Simulation summary

the reaction N2H4* → 2 NH2* on Mo(321) precovered with 10.8 F per nm², 1.11 nm² cell by harmonic transition-state theory on optB88-vdW//rev-vdW-DF2 (remark: the same calculation in rev-vdW-DF2 missed its lab check on clean surfaces' barriers; any barrier to entering the layer is left out) -> log10(sr) at 300 °C, with sr the reactive sticking coefficient without blocking by the layer 0.0
F in-diffusion saddle point at the (100)-oriented Rh surface, the most weakly bound atom of an adsorbed layer of 10.4 F atoms/nm² (6 per cell), with the others left on the surface, between its most stable site up to 2.15 Å deep and that 2.15 to 4.3 Å deep by rev-vdW-DF2 (remark: the saddle leads to a state with a displaced host atom; the saddle leads to a state with another adatom moved) -> maximum host-atom displacement induced by all F atoms in the cell 1.51 Å, substrate deformation energy per supercell caused by all its F atoms 4.85 eV
OH/H2O-terminated GaN(0001) (3:1, one adsorbate on each top Ga atom), Zn atom (in C2H5Zn; bonded to C, and to 3 O of the surface) of the adsorbed product of the step O-H* + ZnEt2 → O-ZnEt* + C2H6, coverage 0.95 per nm² by r²SCAN+rVV10 (remark: the slab has an unscreened polarization field; the surface is metastable, as it has a lower form; the product may have lower forms) -> bond distance R(Zn–C) 1.95 Å, minimum Zn–O bond distance to the substrate 2.02 Å, longest Zn–O(surf) bond length 2.10 Å, height along the surface normal, measured from the adsorbate-free slab's topmost heavy atom 1.1 Å
ordered Hf0.5Zr0.5O2 (Cmmm, #65), Se_O, on the 4j site with 2 Hf + 1 Zr neighbours at a mean 2.10 Å by r²SCAN -> Bader charge on Se for defect charge state q = +6 2.09 e, Bader charge on Se for defect charge state q = +4 1.04 e, Bader charge on Se for defect charge state q = 0 -1.08 e
tetragonal WSi2 (tungsten silicide) (I4/mmm, #139), K_W by RPBE on r²SCAN geometries (remark: not checked against measurements; may not be converged with the cell's size) -> dissolution energy of K with elemental bulk K and W as reference states 7.89 eV
α-aluminum(III) oxide, (Ge_Al + Ge_Al) complex, charge -1, spin 1/2, about C1 symmetry, nucleus: O with 3 Al at 1.82 to 1.94 Å and 1 Ge at 2.04 Å, 2.04 Å from the atom with the most spin by PBEsol on HSE06 geometries (remark: this charge is never the stable one) -> ¹⁷O isotropic hyperfine coupling constant -141 MHz, electron–nuclear dipolar coupling constant T for ¹⁷O (A∥ = A_iso + 2T) -24.0 MHz, nuclear quadrupole coupling constant of ¹⁷O 2.08 MHz, Voronoi spin population of the atom 0.152 electrons
4H-SiC(0001), with one H on each top Si atom, recoil ejection of C from the surface, kick 25° from the outward normal at a random open azimuth to the C atom, which has 4 C-Si bonds to the surface and lies 2.10 Å below the highest atom, 0.98 nm² cell at 0 K by r²SCAN (remark: Bader's method divides the host's own bonds unreliably) -> q(C) of the kicked atom (Bader partitioning, before recoil) -2.73 e, mean Bader charge on the bonded Si neighbors before the kick 2.70 e
bare θ-TaN(0001), ending in Ta, recoil ejection of N from the surface, kick along the outward normal to the N atom, which has 6 N-Ta bonds to the surface and lies 1.47 Å below the highest atom, 0.89 nm² cell at 0 K, one trajectory after a recoil of 11.13 eV by r²SCAN molecular dynamics -> sphere-integrated magnetic moment on the N after 38.28 fs 0.77 μ_B, sphere-integrated magnetic moment on the N after 45.78 fs 1.41 μ_B, sphere-integrated magnetic moment on the N after 57.66 fs 1.72 μ_B, sphere-integrated magnetic moment on the N after 72.64 fs 1.84 μ_B, sphere-integrated magnetic moment on the N after 86.63 fs 1.89 μ_B
amorphous phase of In-Ga-Zn-O with 1:3:2 cation stoichiometry, O atom (neighbours Ga at 1.79 Å (which has 4 O), Zn at 1.93 Å (5 O), In at 2.02 Å (4 O); 2.49 Å from the defect) at an O vacancy with one H 2.4 Å away (charge 0; as H on metal; the missing O was bonded to 2 In, 1 Ga and 1 Zn; the metals nearest to the vacant site are In at 2.0 Å, In at 2.1 Å, Ga at 2.2 Å, Zn at 2.5 Å and Zn at 3.6 Å) by r²SCAN (remark: a learned potential made the glass; this form is never the stable one in HSE06) -> s-channel spin population in the atom's projector augmented-wave sphere 0.003 electrons, p component of the local spin magnetization in the PAW sphere 0.051 electrons
bare (111)-oriented silver surface, ordered monolayer of the phosphonic acid C6H7O3P (R-PO(OH)2 → RPO3* + H2, R = phenyl), 3.47 molecules per nm², 1 per cell by rev-vdW-DF2 (remark: this kind of calculation missed its lab check) -> ML thickness (top atom of uncoated substrate to top atom of film, leaving out H) 7.1 Å
aminated (001) surface of monoclinic HfO2 with 3.8 bridging NH2 and 3.8 bridging OH groups per nm², surface N atom (bonded to 2 H and Hf, and to Cl of the adsorbate; 0.5 Å above the adsorbate-free surface's top heavy atom) beside intact adsorbed Cl2, coverage 0.95 per nm² by PBEsol ΔSCF on r²SCAN+rVV10 geometries (remark: its lab check passed, but had no case like this; the surface is metastable, as it has a lower form; at best metastable, as a reacted form is lower; a bond of the surface opens) -> N 1s core-level binding energy (CLBE, from the surface's pre-adsorption vacuum level, aligned to one measured peak) 402.97 eV
wurtzite aluminium nitride (P63mc, #186), (N_i + Sc_Al) complex, charge +1, spin 1, about Cs symmetry, nucleus: Al with 4 N at 1.86 to 1.94 Å, 4.41 Å from the atom with the most spin by PBEsol on HSE06 geometries -> ²⁷Al nuclear quadrupole coupling constant (NQCC) -4.33 MHz, Voronoi spin population of the atom 0.004 electrons
amorphous gallium-zinc oxide (1:1 Ga:Zn), H atom (of a hydroxyl; nearest O at 0.985 and 1.78 Å; its O has Ga at 1.88 Å (which has 4 O), Zn at 1.99 Å (4 O)) at interstitial H (charge -1; as a hydroxyl; nearest metals Zn at 2.4 Å, Ga at 2.5 Å, Ga at 2.6 Å, Zn at 2.6 Å and Ga at 2.9 Å) by HSE06 on r²SCAN geometries (remark: such values missed their lab check, which had only other elements; a learned potential made the glass; metals trap two of the electrons) -> C_Q(²H) 0.231 MHz, η (EFG) 0.07
Si3H8* → SiH3SiH2SiH2* + H* step on Co/Si-terminated CoSi(100) carrying 0.6 preadsorbed 1,4-diisopropyl-1,4-diazabutadiene (iPr-dad) ligands per nm², 1.56 nm² cell, iPr-dad: 1,4-diisopropyl-1,4-diazabutadiene by harmonic transition-state theory on optB88-vdW//rev-vdW-DF2 (remark: the same calculation in rev-vdW-DF2 missed its lab check on clean surfaces' barriers) -> log10(sr) at 300 °C, with sr the reactive sticking coefficient without blocking by the layer 0.0
α-cristobalite SiO2(101) with 4.9 single silanols per nm², band of the O-H stretch of hydrogen-bonded OH bonded to In and Si (one mode per cell) at the reacting site after the step In-O-H* + HfCl4 → In-O-HfCl3* + HCl (earlier: InMe3 binds at O-H and loses Me as CH4, then H2O replaces the grafted group's Me with OH, releasing CH4 (twice)), 1.6 nm² cell by GGA-PBEsol (remark: not checked against measurements; another conformer than in r2SCAN+rVV10; the product may have lower forms) -> per-cell infrared absorption intensity for light polarized normal to the surface 200 km/mol
amorphous Ta2O5 with a surface OH density of 4.7 nm⁻², adsorbed product of the step O-H* + Ti(OiPr)4 → O-Ti(OiPr)3* + iPrOH, coverage 0.79 per nm² by r²SCAN on r²SCAN+rVV10 geometries (remark: one small patch, and a learned potential made the glass; the surface is metastable, as it has a lower form; the product may have lower forms) -> change in vacuum level on adsorption (after minus before) -0.08 eV
Si(110), with one H on each top Si atom, etch step (*Si)(*SiH)2SiH + H2O(g) + NH3(g) → (*Si)(*SiH)2Si(OH) + H2(g) + NH3(g) (H2O replacing H, with NH3 as the proton's relay), 1.25 nm² cell by r²SCAN+rVV10 (remark: not checked against measurements) -> E_coads (both molecules before reaction, negative when bound) -0.60 eV, overall reaction energy (isolated reactants to isolated products) -0.62 eV, ΔE (separated reactants → adsorbed products) -0.70 eV, E_des (both gaseous products together) 0.08 eV
interstitial O in amorphous In-Ga-Zn oxide (In:Ga:Zn = 2:1:2), at a site where it rests at charge 0 as a peroxide ion, with O bonded to Zn at 1.95 Å, In at 2.14 Å, and O bonded to In at 2.17 Å, In at 2.34 Å by r²SCAN (remark: a learned potential made the glass; not checked against measurements, and a related check on crystals missed; the RPA puts such levels lower in energy; one site in one model) -> (2−/0) transition level below the conduction band 0.53 eV
CHCCCH on Ir(100) by rev-vdW-DF2 -> ZPE change on adsorption 0.05 eV, q_Bader(ads) -0.56 e, ΔΦ_ads at an area of 1.19 nm² per adsorbate -0.56 eV, ω_max of the adsorbate (harmonic) 3017 cm-1
amorphous In-Ga oxide (In:Ga = 2:1), O atom (bonded to 4 In; 3.42 Å from the defect) at an O vacancy (charge +2; the missing O was bonded to 3 In; nearest metals In at 2.2 Å, In at 2.3 Å, In at 2.5 Å, In at 3.4 Å and In at 3.4 Å) by r²SCAN (remark: not checked against measurements; a learned potential made the glass; without the cell's charged background, about 0.2 eV higher per unit of positive charge; with the core hole its sign may differ) -> O 1s XPS binding energy shift (initial-state approximation) referenced to the mean of all O sites in the defect-free film 0.89 eV, initial-state O 1s core-level shift (CLS) from the same atom's binding energy in the pristine structure 0.28 eV
amorphous phase of In-Ga-Zn-O with 1:2:1 cation stoichiometry, Ga atom (bonded to 4 O at 1.81 to 1.92 Å), defect-free, quenched sample 5 by HSE06 on r²SCAN geometries (remark: such values missed their lab check; a learned potential made the glass) -> ⁷¹Ga C_Q -12.6 MHz
β-gallium sesquioxide, C_i, charge +1, spin 1/2, about C1 symmetry, nucleus: Ga with 6 O at 1.91 to 2.10 Å, 2.76 Å from the atom with the most spin by r²SCAN on HSE06 geometries (remark: this charge is never the stable one; the isotropic part lacks core polarization; in a test radical the isotropic part was over 25% off the all-electron value) -> ⁶⁹Ga isotropic hyperfine coupling 104 MHz, axial hyperfine coupling constant b of ⁶⁹Ga (with A∥ = a + 2b) 2.35 MHz
amorphous In-Ga-Zn oxide (In:Ga:Zn = 10:1:1), O atom (bonded to 2 In and 1 Ga; 2.68 Å from the defect) at interstitial H (charge +1; as a hydroxyl; nearest metals In at 2.7 Å, In at 2.7 Å, In at 2.9 Å, Zn at 3.1 Å and In at 3.1 Å) by LAK on r²SCAN geometries (remark: such values missed their lab check; a learned potential made the glass) -> ¹⁷O quadrupole coupling constant (C_Q) -3.86 MHz
gaseous P(SiMe3)Cl2⁺, doublet, cation of: dichloro(trimethylsilyl)phosphine by ωB97X-D3(BJ) -> ZPE 3.164 eV